Computed values

Compound  System  Functional  Remark  Result
clean Ru(0001) surface  reaction Ru(EtCp)2 → C14H17Ru* + H* (by C-H scission; Ru(EtCp)2 = bis(ethylcyclopentadienyl)ruthenium) at a full inhibitor layer of chlorotrimethylsilane (bound by SiMe3Cl → SiC3H8Cl* + ½ H2; 1.9 per nm²), less one molecule per cell,, supercell area of 1.57 nm²  r²SCAN+rVV10  not checked against measurements; an unconfirmed saddle; the inhibitors move aside, over an unknown barrier; the reference layer relaxed to a lower form  ΔE_TS (vs. separated reactants) -1.22 eV; activation barrier from the adsorbed state 0.52 eV; transition-state destabilization by the inhibitor (positive if raised), inhibited minus uninhibited surface at their respective best sites 1.07 eV
clean m-HfO2(-111)  C atom (in C9H24HfN3; bonded to 2 H, N and C; one of 3 alike) of the adsorbed product of the step Hf(NEtMe)4 → Hf(NEtMe)3* + NEtMe*, adsorbed at a surface density of 0.76 × 10¹⁴ per cm²  r²SCAN ΔSCF on r²SCAN+rVV10 geometries  its lab check passed, but had no case like this; the product may have lower forms  C 1s binding energy (referenced to the vacuum level of the adsorbate-free surface, calibrated to one measured line) 290.99 eV